First-principles data

* 4H-SiC, substitutional N impurity at the C site neighboring a F interstitial defect (N_C–Fᵢ), 4H polytype, quasi-cubic carbon site, +1 charge state, spin-1/2, approximately Cs symmetry: r2SCAN on HSE06 geometries (remark: this charge is never the stable one) net spin magnetization summed over all C sites 0.28 electrons, net spin magnetization summed over all F sites 0.08 electrons, net spin magnetization summed over all N sites 0.61 electrons, net spin magnetization summed over all Si sites 0.03 electrons